When CaCoAuSiGe (Imm2) (1 + 1 superlattice) is calculated with DFT-PBEsol, the formation energy per atom is -0.45 eV atom⁻¹.
We ran hybrid DFT (HSE06) on cubic AlBe4Ir (F-43m, cubic) and found that its optical absorption threshold at 10 per micron is 1.649 eV, its reflectance (589 nm) is 39.84 %, its optical constant n at 589 nm is 4.331, its extinction coefficient at 589 nm is 0.614, its optical constant n at 193 nm is 2.717 and its extinction coefficient at 193 nm is 2.154.